[PBEsol on HSE06 geometries] β-Si3N4, Ti–P defect pair (Ti_{Si}–P_{Si}), charge -2, spin 1/2, about C1 symmetry, nucleus: Ti with 4 N at 1.93 to 1.99 Å, part of the defect and with the most spin (remark: transition-metal guests' couplings missed their lab check; much of the isotropic part may be the PAW potential's error; the orbital term is left out, and may be large): isotropic part of the ⁴⁷Ti hyperfine tensor = 21.5 MHz
[binary-encounter-Bethe (BEB) theory on G0W0 levels//ωB97X-D3(BJ)] gaseous SnOI2, name: diiodooxotin (remark: not checked against measurements): total electron ionization cross section at 10 eV = 0.0156 Å², total electron ionization cross section at 12 eV = 1.17 Å², total electron ionization cross section at 15 eV = 4.07 Å², total electron ionization cross section at 20 eV = 8.06 Å², total electron ionization cross section at 30 eV = 12.7 Å², total electron ionization cross section at 50 eV = 15.7 Å²